DFT results

| Compound | Space group | System | Method | Result |
|---|---|---|---|---|
| Zr2Ta3Ge4 | P21/c | Sc substituting for Ta (14-fold site), 1 in 12 | PBEsol | average DOS within approximately ±0.4 eV of the Fermi level 0.320 states/eV per atom |
| Mg6Ba2Ge3 | P31m, no. 157 | Ge-site Ga (Ga_Ge), 1 in every 9 substituted | PBEsol | average DOS within approximately ±0.4 eV of the Fermi level 0.406 states/eV per atom |
| Ta5B2Ge | I4/mcm | Al substituting for B, 25% Al | r²SCAN | average DOS within approximately ±0.4 eV of the Fermi level 0.357 states/eV per atom |
| Sc6Sb5Se | C2/m, no. 12 | - | PBEsol | average DOS within approximately ±0.4 eV of the Fermi level 0.283 states/eV per atom; shear modulus (VRH average) 40.93 GPa; E_VRH 103.6 GPa; Poisson's ratio (Voigt–Reuss–Hill average) 0.266; v_L (polycrystal) 4.787 km/s; transverse elastic wave velocity in the polycrystal 2.702 km/s |